{"formula": "amorphous InGaZnO4 (cooled at 270 K/ps)", "case": "Zn atom (bonded to 4 O; 3.25 Å from the defect) at interstitial H (charge +1; as a hydroxyl; nearest metals Zn at 2.3 Å, In at 2.6 Å, Ga at 2.6 Å, Zn at 2.7 Å and In at 3.0 Å)", "xc": "LAK on r2SCAN geometries", "remark": "such values missed their lab check; a learned potential made the glass; the sign means little, as η is near 1", "quadrupole coupling C_Q of ⁶⁷Zn [MHz]": -18.6}